| Crystal | System | Method | Remark | ⁷¹Ga quadrupolar coupling constant C_Q [MHz] | Electric field gradient asymmetry parameter |
|---|---|---|---|---|---|
| InGaZnO₄ in the amorphous state | Ga atom (bonded to 5 O; 3.38 Å from the defect) at an O vacancy (charge +2; the missing O was bonded to 2 Ga and 1 Zn; nearest metals Ga at 2.3 Å, Zn at 2.6 Å, Ga at 3.0 Å, Ga at 3.4 Å and Zn at 3.4 Å) | DFT-r2SCAN | such values missed their lab check; a learned potential made the glass | 8.2 | 0.58 |
| In-Ga-Zn oxide (amorphous, 1:2:1 metal atomic ratio) | Ga atom (bonded to 6 O; to 5 O without the defect; 3.67 Å from the defect) at an O vacancy holding one H (charge -1; as H on metal; the missing O was bonded to 3 Ga; nearest metals Ga at 1.4 Å, Zn at 2.0 Å, Ga at 2.3 Å, Zn at 3.0 Å and Ga at 3.2 Å) | DFT-r2SCAN | such values missed their lab check; a learned potential made the glass; metals trap two of the electrons, and in HSE06 such forms are almost never as stable as charge +1 | 16.1 | 0.46 |
| In-Ga-Zn oxide (amorphous, 1:3:2 metal atomic ratio) | Ga atom (bonded to 5 O at 1.87 to 2.06 Å), undefected host, quenched structure no. 3 | DFT-r2SCAN | such values missed their lab check; a learned potential made the glass | -14.6 | 0.73 |
| Ga₂O₃ in the amorphous state | Ga atom (bonded to 5 O; 3.49 Å from the defect) at an O vacancy holding one H (charge -1; as H on metal; the missing O was bonded to 3 Ga; nearest metals Ga at 1.6 Å, Ga at 1.6 Å, Ga at 2.1 Å, Ga at 3.3 Å and Ga at 3.4 Å) | DFT-r2SCAN | such values missed their lab check; a learned potential made the glass; metals trap two of the electrons, and in HSE06 such forms are almost never as stable as charge +1 | 10.0 | 0.03 |